Calculated properties

Within r2SCAN meta-GGA, O_i at the (113) twin boundary in TiSi₂ (C54) (1.4 solute atoms per nm², with a the shortest axis and c the longest) is found to have a minimum O–Si separation of 1.76 Å, a minimum O–Ti separation of 1.98 Å, a Bader charge of the O solute of -1.52 e and a normal expansion relative to the clean grain boundary of 0.11 Å.
Within r2SCAN meta-GGA, the 104° asymmetric (2 3̄ 5)/(1̄ 0 1̄) grain boundary in NiSi (structure type MnP) decorated with O interstitials (site ranked 2 of 156 from the most stable by a learned potential, 0.79 solute atoms per nm²) (remark: may depend on the cell's size) is found to have a minimum O–Si separation of 1.62 Å and an atomic volume of the O solute (Voronoi) of 13.4 Å3.